According to r2SCAN+rVV10, rhombohedral ZrNp3Rb3S8 in No. 166 has an abs(m_spin) on Np (SOC) of 3.44 μ_B and a total spin moment (SOC included) of 11.60 μB per formula unit.

At the r2SCAN+U level, monoclinic Ti2Pu2O7 in No. 12 shows an abs(m_spin) on Pu (SOC) of 4.21 μ_B.

At the r2SCAN level, tetragonal Ir3V2Nb in No. 123 shows an abs(m_spin) on V (SOC) of 0.85 μ_B and a total spin moment (SOC included) of 1.82 μB per formula unit.

At the r2SCAN level, AlSnIrO6 in P-31c shows an abs(m_spin) on Ir (SOC) of 0.64 μ_B.

At the r2SCAN+U level, triclinic Tl2Cu3Se6O18 in No. 2 shows an abs(m_spin) on Cu (SOC) of 0.71 μ_B.

At the r2SCAN level, monoclinic Ni5Co2Hf2 in No. 12 shows an abs(m_spin) on Co (SOC) of 1.61 μ_B.

According to r2SCAN, monoclinic PuCuAcO6 in No. 5 has an abs(m_spin) on Cu (SOC) of 0.64 μ_B and an abs(m_spin) on Pu (SOC) of 1.06 μ_B.

At the r2SCAN+U level, Cs2NaPuBr6 in Fm-3m shows an abs(m_spin) on Pu (SOC) of 4.62 μ_B and a total spin moment (SOC included) of 4.85 μB per formula unit.

According to r2SCAN+rVV10, monoclinic Np2PaTl3S6 in No. 12 has an abs(m_spin) on Pa (SOC) of 0.98 μ_B, an abs(m_spin) on Np (SOC) of 3.53 μ_B and a total spin moment (SOC included) of 9.59 μB per formula unit.

At the r2SCAN level, Cu2NiSnS4 in P1 shows an abs(m_spin) on Ni (SOC) of 1.22 μ_B.

At the r2SCAN level, rhombohedral AuNi8Sc3 in No. 160 shows an abs(m_spin) on Ni (SOC) of 0.20 μ_B and a total spin moment (SOC included) of 1.18 μB per formula unit.

At the r2SCAN+U+rVV10 level, trigonal RhNiTlCl6 in No. 149 shows an abs(m_spin) on Ni (SOC) of 1.67 μ_B.